Ruddlesden-Popper Sr2TiO4 with 2 La_Sr + 2 Na_Sr in a supercell of 4 formula units, lowest arrangement found, stress-free, space group Cmm2, the ideal Ruddlesden-Popper cell's axes a ≤ b by LDA (remark: the same calculation in r2SCAN+rVV10 missed its lab check) => soft TO mode frequency for E ∥ a 135 1/cm, soft-mode wavenumber along b 135 1/cm, soft-mode frequency (E ∥ c) 238 1/cm, ratio of the soft-mode dielectric strength to the ionic permittivity along a 0.11, soft-mode share of the b-axis lattice permittivity 0.11, soft-mode dielectric strength normalised to the sum over all polar phonons (E ∥ c) 0.15
isolated neutral As–Hf diatomic system, lowest-energy state found, zero impact parameter, as a function of c.m. collision energy by scalar-relativistic CCSD(T) (remark: not checked against measurements) => closest-approach distance at 300 eV 0.894 angstrom, closest-approach distance at 1000 eV 0.665 angstrom
[SiF3(OH)3]²⁻ + HF ⇌ [SiF4(OH)2]²⁻ + H2O in water by ωB97M-V/SMD//B3LYP-D4 with no outer waters (remark: not checked against measurements, and ωB97M-V/SMD's mean absolute error on binding constants is 8.1 log units) => log K at 25 °C 12.1, standard reaction free energy ΔG° at 25 °C -69.1 kJ/mol
gas-phase ion-pair formation e⁻ + Ga(iPr) → Ga⁺ + iPr⁻ + e⁻ by PBE0-D3(BJ)//ωB97X-D3(BJ) (remark: not checked against measurements) => minimum energy thermochemically required for the reaction at 0 K 8.57 eV
a Si dangling bond (backed by two Si and one O) near the interface of HfO2 on Si(001), 0.6 Å into the Si from interface 2, the lower (001) face of Si against HfO2, total charge +1, reaction: Si-H → bare Si + H in a nearby bond by HISS + transition-state theory with a kT/h prefactor (remark: one path at one site in one model; the same calculation in HSE06 missed its lab check) => log10 of the reverse-reaction rate per second with zero-point vibrational energy correction, 125 °C 4.4, log10 of the reverse-reaction rate per second with zero-point vibrational energy correction, 400 °C 8.1
RuAl(110) / TaN(0001) (WC type, Ta-terminated) coincidence interface containing interstitial F, Γ = 1/1.51 atoms/nm², 6:10 interface supercell, twisted by 24.7°, TaN lattice strained 1.6% and -0.5% by PBEsol (remark: the same calculation in r2SCAN missed its lab check; an idealized interface, with no sites tried inside the TaN; the conductor would break within itself first) => solute-induced change in the work of separation per solute atom in the Rice-Wang model, solute on the RuAl side after fracture (negative = embrittling) -2.47 eV
amorphous SiO2 with 4.1 OH per nm², reaction O-SiH2(NEt2)* + H2O → O-SiH2(OH)* + HNEt2 (co-reactant's ligand exchange; following O-H* + SiH2(NEt2)2 → O-SiH2(NEt2)* + HNEt2; the grafted Si is bonded to one O of the surface), 1.45 nm² cell by r2SCAN+rVV10 (remark: not checked against measurements; one patch of a glass that a learned potential made) => pre-reaction adsorption energy, negative when bound -0.44 eV, reaction energy from separated reactants to separated products -0.27 eV
aqueous conversion of [NbO(OH)3(H2O)2] (distorted octahedral, singlet) to [NbO(OH)3] (tetrahedral, singlet), reaction balanced with liquid water by ωB97M-V/SMD//B3LYP-D4 with no outer waters (remark: not checked against measurements) => standard free energy change ΔG° at 25 °C -1.9 kJ/mol
a-Si3N4 slab terminated by NH2 (4.3 nm⁻²) and NH (4.3 nm⁻²), reaction N-H* + Ta(NMe2)5 → N-Ta(NMe2)4* + HNMe2 (Ta(NMe2)5 = pentakis(dimethylamido)tantalum), A = 1.16 nm², P = 10 Pa by transition-state theory on r2SCAN+rVV10 (remark: this method missed its lab check on sticking probabilities; its edge-sharing tetrahedra may be unusually reactive; one patch of a glass that a learned potential made; the slab has a lower form) => Arrhenius parameter E_a for the rate constant from the adsorbed state at 250 °C 0.57 eV, log10(ν / s⁻¹) of the reaction out of the adsorbed state at 250 °C 11.7, base-10 logarithm of the unimolecular rate constant from the adsorbed state in s⁻¹ at 250 °C 6.2, log10(k_−1/s⁻¹) for the reverse step at 250 °C 7.6, decadic logarithm of the reaction probability per incident molecule at 250 °C -3.8
diamond cubic silicon (space group #227), complex of the C interstitial and the F interstitial, energetically preferred configuration in each charge state by HSE06 => algebraically smallest eigenvalue of P_ij, the elastic dipole tensor, in the -1 charge state with E_F at the valence-band edge (positive if the crystal expands) -0.8 eV, elastic dipole tensor, middle principal component, q = -1, E_F at VBM, positive if the defect expands the lattice 7.0 eV, P_max(q = -1, E_F = E_VBM), largest eigenvalue of the elastic dipole tensor (positive = expansion) 19.0 eV
second transition state in the aqueous cleavage of the Si-As bond of Si(OH)3-AsH2 (a cluster model of arsenic-doped silicon) by F⁻, 3 further explicit waters, etchant at 1 mol/L, associative path; at this point: Si-As breaks by ωB97M-V/SMD//B3LYP-D4 => Si-As WBO (bond to leaving group) 0.33, IAO partial charge of the central Si 1.86 e, partial charge on the leaving arsenic from intrinsic atomic orbital analysis -0.58 e
CuAu-I ordered InGaAs2 (space group #115), Ni interstitial, chemically ordered alloy, most stable configuration on the diffusion path by r²SCAN (remark: a rival form or path lies close; not checked against measurements) => minimum principal component of the elastic dipole tensor for q = 0 (positive = expansive) 0.0 eV, P_2 (q = 0), elastic dipole tensor eigenvalue with P_1 ≤ P_2 ≤ P_3 (positive for expansion) 3.0 eV, highest principal component of the elastic dipole tensor, P_max (charge state 0, positive for expansion of the host) 5.6 eV
the aqueous cleavage of the Si-O bond of Si(SiH3)3-OH (a cluster model of silicon) by HF, 3 further explicit waters, etchant at 1 mol/L, associative path by ωB97M-V/C-PCM//B3LYP-D4 (remark: this method missed its lab check) => free energy of the pre-reaction complex with respect to the isolated reactants at 25 °C 21.3 kJ/mol, ΔG(separated reactants → TS1) for Si-F formation with 2 H transfers at 25 °C 79.8 kJ/mol, free energy of the adduct intermediate relative to the isolated reactants at 25 °C 74.1 kJ/mol, Gibbs free energy of the product complex relative to the separated reactants at 25 °C 9.2 kJ/mol
amorphous indium zinc oxide with an atomic In:Zn ratio of 1:5, Zn atom (bonded to 4 O at 1.92 to 2.09 Å), defect-free, melt-quenched sample 1 by LAK on r2SCAN geometries (remark: such values missed their lab check; a learned potential made the glass) => ⁶⁷Zn NQCC (C_Q) 17.2 MHz
a-SiCN:H with 39 at.% H (modeled as Si36N22C28H54), reaction Si-N + H2O → Si-OH + H-N of one molecule with one Si-N bond, at one 1.75 Å bond picked for a low transition state, with the attacked Si bonded to 1 H and 3 N, and the leaving N to 3 Si at angles of 113° and 122° to the bond, with the molecule beside it, before it reacts by r2SCAN+rVV10 (remark: the glass is a bond-switching model) => Bader charge on the attacked Si atom 2.97 e, atoms-in-molecules (AIM) net charge of the leaving nitrogen -2.31 e, Bader charge on the O atom of the molecule -1.23 e, Bader charge of the transferred hydrogen 0.58 e
Br-exchanged hydroxylated wurtzite ZnO(0001) (initially 5.6 bridging OH per nm², 0.9 OH per nm² converted to Br), 1.08 nm² slab cell by RPBE//r2SCAN+rVV10 (remark: a rebuilt layer, which a real surface needn't reach; the polar slab has an unscreened field) => change in vacuum level on surface modification, aligned to the potential in the slab interior 0.77 eV
fcc Cu(111) / 4 atomic planes of fcc Rh(111) / fcc Cu(111) junction, stack order bottom-up, strains within 3.9%, close-packed directions coincident, electrodes aligned by PBEsol (remark: the same calculation in r2SCAN missed its lab check; an idealized interface) => Rh/upper Cu interface work of adhesion 3.87 J/m²
2×1-reconstructed Si0.5Ge0.5(100) surface, one H per dimer atom, etch step H2O2(g) → H2O (near the surface, with no covalent bond to it) + O (on its neighbour Si and a further Si), with the surface's Si-Si parted (the first reaction of H2O2 near the Ge-Si back bond of (*Si)2(*SiH)GeH), at a site where one Si atom starts bonded to Si at 2.35, Ge at 2.38, Ge at 2.40, Ge at 2.41 Å, 1.22 nm² cell by HSE06-D3(BJ)//r2SCAN+rVV10 (remark: not checked against measurements; one random arrangement of the alloy) => binding energy of the reactant on the surface before reaction (negative if bound) -0.27 eV, product energy with respect to the separated reactants -4.91 eV
4H-silicon carbide, complex of a Si vacancy defect and the H interstitial, 4H polytype, charge -1, C3v symmetry, local vibrational mode: the highest of 3, mainly a stretch of C-H by PBEsol at r2SCAN's lattice (remark: the ground state's spin is unsure) => harmonic vibrational frequency 2894 1/cm
aqueous cleavage of the Si-O bond of SiF2-O in the ring SiF2O(SiH2O)4 (a cluster model of SiO2) by H3PO4, with 3 extra explicit water molecules and 1 M etchant, via an associative route by LC-ωPBE-D3(BJ)/SMD//B3LYP-D4 (remark: this method missed its lab check; in ωB97M-V/SMD it lies below a neighboring minimum, so is no barrier from that side) => ΔG of TS2 vs. separated reactants (H transfer, 25 °C) 32.9 kJ/mol
model native oxide of W: a-WO3, 4.1 OH nm⁻², reaction C3H9Si* + H2 → C3H10Si + H* at a full inhibitor layer of (dimethylamino)trimethylsilane (bound by SiMe3(NMe2) + H* → SiC3H9* + C2H7N; 2.7 per nm²), A = 1.46 nm², P = 10 Pa by transition-state theory on HSE06-D3(BJ)//r2SCAN+rVV10 (remark: r2SCAN+rVV10 missed its lab check on layers' densities and losses; one patch of a glass that a learned potential made) => log10 k_des (k_des in s⁻¹) for the gaseous product at 250 °C 12.7
a-Hf2Si2O5N2, reaction Si-N + H2O → Si-OH + H-N of one molecule with one Si-N bond, at one 1.69 Å bond picked as typical, with the attacked Si bonded to 3 O and 1 N, and the leaving N to 2 Si and 1 Hf at angles of 121° and 139° to the bond by rev-vdW-DF2 on r2SCAN+rVV10 geometries (remark: barely checked against measurements; a learned potential made the glass; other bonds change too; probably about 0.2 eV too low, to judge by coupled cluster on molecules; the search is unsure in glasses with a metal; includes the molecule's move from another atom, where it may react more easily; the attacked bond doesn't fully break) => barrier height from the molecule's lowest-energy configuration adjacent to the bond 2.19 eV
Cu replacing Si at the Σ5 (310) symmetric tilt boundary about [001] in fluorite-structured CoSi2, Si-site substitution, d = 1.1 Å from the GB plane, GB area per solute 0.89 nm² by r²SCAN (remark: not checked against measurements) => segregation energy relative to a substitutional site in bulk CoSi2 (negative = favorable segregation) -0.60 eV
In-Ga-Zn oxide (amorphous, 1:2:1 metal atomic ratio), O atom (bonded to 3 Zn; 3.00 Å from the defect) at an O vacancy holding one H (charge +1; as H on metal; the missing O was bonded to 1 In, 2 Ga and 1 Zn; nearest metals Zn at 1.9 Å, In at 2.0 Å, Ga at 2.4 Å, Ga at 2.9 Å and Ga at 3.2 Å) by r²SCAN (remark: such values missed their lab check; a learned potential made the glass; includes a lasting rearrangement of the glass) => ¹⁷O C_Q 3.29 MHz, asymmetry parameter η of the electric field gradient tensor 0.34